Calculated properties

crystal & case & method & remark & vertical level above valence band of amorphous Si3N4 (charge +1 to 0) [eV] & relaxation energy after the vertical transition (charge +1 to 0) [eV] & vertical level above valence band of amorphous Si3N4 (charge 0 to +1) [eV] & relaxation energy after the vertical transition (charge 0 to +1) [eV] & mass-weighted displacement ΔQ between the charge states (+1/0) [amu^½ Å] \\
\hline
N vacancy near the interface of SiO2 on Si3N4 (model 2) & a-Si$_{3}$N$_{4}$ side, 4.9 Å from interface 2, site with 3 Si nearest neighbors & HSE06 & one site in one model; a metastable level; not converged with the cell's size; this method missed its lab check; includes rebonding & 4.48 & 1.79 & 0.92 & 1.76 & 6.5 \\